Simulation summary

PBEsol run on Ba3Zn2Ge2 in Immm, orthorhombic finished: formation energy = -0.46 eV atom⁻¹
r2SCAN run on CoPdSe3 in R3c finished: formation energy = -0.26 eV atom⁻¹
r2SCAN run on MnFeCo2Ni6 in P21/m, monoclinic finished: formation energy = -0.09 eV atom⁻¹
PBEsol run on Co4RuNi in P-6m2 finished: formation energy = 0.08 eV atom⁻¹
PBEsol run on CrGaBr2F in P4/mmm, tetragonal, FM spin arrangement finished: formation energy = -1.07 eV atom⁻¹
rSCAN run on LaP2 in Fm-3m, cubic finished: formation energy = -0.38 eV atom⁻¹
PBEsol run on PbBiAsSe5 in P-1, triclinic finished: formation energy = -0.19 eV atom⁻¹
r2SCAN run on CaLa2ZrO6 in R-3, rhombohedral finished: formation energy = -3.68 eV atom⁻¹